Calculated properties

| compound | symmetry | functional | average interband ε₂ between 800 and 2500 nm |
|---|---|---|---|
| La2MgPd4Sb3 | P-4m2 | r2SCAN | 27 |
| Pd8Au | I4/mmm | r2SCAN | 42 |
| Cu2TeBr | P4mm | r2SCAN+rVV10 | 2.4 |
| Rh2ZrGa | I4/mmm | r2SCAN | 15 |